NbReS2Se2 in P-6m2, No. 187, at 6 GPa by PBE+D3(BJ) (remark: doubtful: the cells may be in different spin or electronic states, so their differences needn't come from the stated change) → density of states at the Fermi level 0.583 states/eV per atom
Al3NSb2 in P3m1, No. 156, (0001)-plane biaxial strain: -2.4% by r²SCAN+rVV10 (remark: doubtful) → density of states at the Fermi level 0.263 states/eV per atom
TiWAl6 in P4/mmm, No. 123 by LDA → density of states at the Fermi level 0.384 states/eV per atom
PtPdZn2 in Pmmm, +2% biaxial strain in the (001) plane by PBEsol → density of states at the Fermi level 0.205 states/eV per atom, average vF 10.88 10⁵ m/s, elastic strain energy 9.944 meV/atom, direction-averaged in-plane stress σip (positive for tension) 5.819 GPa
WTiO4 in Cmmm, No. 65 by PBE+U → density of states at the Fermi level 0.576 states/eV per atom
WSiC2 in P3m1, No. 156, (0001)-plane biaxial strain: -3.6% by PBEsol+SOC → density of states at the Fermi level 0.288 states/eV per atom, average vF 4.555 10⁵ m/s
HfCo2 in Fd-3m by PBEsol → density of states at the Fermi level 1.313 states/eV per atom
ordered GaTe0.5S0.5 in R-3m, No. 166 by LAK → density of states at the Fermi level 0.430 states/eV per atom, average vF 9.321 10⁵ m/s
MnFeBr4, freestanding sheet, uniaxial strain of +1% in the sheet plane, transverse to the shortest primitive vector by PBE → density of states at the Fermi level 0.771 states/eV per atom, degree of spin polarisation around EF -100 %, largest local spin magnetic moment μ_spin 4.426 μ_B
CdIn in R-3m by rev-vdW-DF2 → density of states at the Fermi level 0.419 states/eV per atom, average vF 15.56 10⁵ m/s, total energy with respect to the Cmmm structure -2.68 meV/atom
Cs2ZrF4Cl2 in P4/mmm, No. 123 by vdW-DF-C09 → density of states at the Fermi level 0.389 states/eV per atom
B11 TiCu, (100)-plane biaxial strain: +0.5% by PBEsol → density of states at the Fermi level 0.620 states/eV per atom, average vF 3.916 10⁵ m/s, elastic strain energy 0.201 meV/atom, direction-averaged in-plane stress σip (positive for tension) 0.837 GPa
Cs2HgBiF6 in Fm-3m, No. 225, at 2 GPa by PBE → density of states at the Fermi level 0.339 states/eV per atom
ZrNbC2 in R-3m, No. 166 by SCAN → density of states at the Fermi level 0.314 states/eV per atom, average vF 7.150 10⁵ m/s
ReSSe in P63mc, No. 186 by LDA → density of states at the Fermi level 0.761 states/eV per atom
NiCu in Pm-3m, No. 221 by rSCAN → density of states at the Fermi level 1.426 states/eV per atom, average vF 1.951 10⁵ m/s, degree of spin polarisation around EF -80.28 %, largest local spin magnetic moment μ_spin 0.244 μ_B
Ni3Cd4 in C2/m, No. 12 by optB86b-vdW → density of states at the Fermi level 0.625 states/eV per atom
Ta3Co3Ge2Si in P-6, No. 174 by r2SCAN → density of states at the Fermi level 0.615 states/eV per atom
Al2PSb in R-3m by LDA → density of states at the Fermi level 0.356 states/eV per atom
ordered NiGe0.5Si0.5 in Pmc21, No. 26, (001)-plane biaxial strain: +3% by optB86b-vdW → density of states at the Fermi level 0.325 states/eV per atom
MgCu2S2Se in P3m1, No. 156, at 2 GPa by PBE → density of states at the Fermi level 0.746 states/eV per atom
GaAlNSb in P3m1, No. 156 by LDA (VWN) → density of states at the Fermi level 0.371 states/eV per atom
alpha-MoSi2 in I4/mmm by PBEsol → density of states at the Fermi level 0.083 states/eV per atom, polycrystalline shear modulus in the Voigt-Reuss-Hill approximation 190.7 GPa, polycrystalline Young's modulus (Hill) 443.7 GPa, total energy with respect to the P6222 structure -27.68 meV/atom; vs lab value: shear modulus = 166.5 GPa (tetragonal, about 96% dense, 6.041 g/cc), Young's modulus = 407 GPa
AuAgZn2 in P4/mmm, No. 123 by optB88-vdW → density of states at the Fermi level 0.234 states/eV per atom, average vF 14.24 10⁵ m/s